First-principles data

crystal, system, functional, remark, result
clean W(110), "reaction [C7H5O2]* + MoCl5 → Cl* + [C7H5O2]MoCl4* at a full inhibitor layer of benzoic acid (bound by PhCOOH → C7H5O2* + ½ H2; 2.0 per nm²), surface cell area 1.48 nm², p = 10 Pa", transition-state theory on optB88-vdW//r2SCAN+rVV10, "not checked against measurements; from a constrained structure, not a true saddle; the product can fall back, so it assumes a further step that takes 1 s; with estimated vibrations", "log10 of the net rate per site in s⁻¹, ignoring competing reactions (250 °C) 0.1; log10 of the net rate per site in s⁻¹, ignoring competing reactions (400 °C) -2.4; log10 of the net rate per site in s⁻¹, ignoring competing reactions (550 °C) -4.4"
a-HfO2 with an OH site density of 6.7 sites/nm², "reaction Hf(OiPr)4 → Hf(OiPr)3* + OiPr* (Hf(OiPr)4 = tetraisopropoxohafnium), A = 2.39 nm² per cell", r2SCAN+rVV10, not checked against measurements; one patch of a glass that a learned potential made; other bonds change too, reaction energy (from the separated reactants to the adsorbed products) -2.81 eV
clean Cu(111), "bis(ethylbenzene)molybdenum adsorbed, A = 1.48 nm² per cell", r2SCAN+rVV10, crowded by its periodic images; the adsorbed molecule is an ion, "change in the cell's dipole moment on adsorption (positive if its positive end points outward) 1.45 e Å; change in work function on adsorption -1.78 eV; zero-point correction to the adsorption energy -0.01 eV; harmonic entropy of adsorption (250 °C, 1 bar) -186 J/(mol K)"
clean (100) surface of TiN, "bis(ethylcyclopentadienyl)ruthenium adsorbed on a full inhibitor layer of 1,2-ethanedithiol (bound by ethanedithiol → C2H5S2* + ½ H2; 3.4 per nm²), A = 1.78 nm² per cell", transition-state theory on rev-vdW-DF2//r2SCAN+rVV10, not checked against measurements; the reference layer relaxed to a lower form; with estimated vibrations, Arrhenius activation energy of molecular desorption (250 °C) 0.68 eV; log10 of the rate constant of molecular desorption in s⁻¹ (150 °C) 10.2; log10 of the rate constant of molecular desorption in s⁻¹ (250 °C) 11.7; log10 of the rate constant of molecular desorption in s⁻¹ (350 °C) 12.8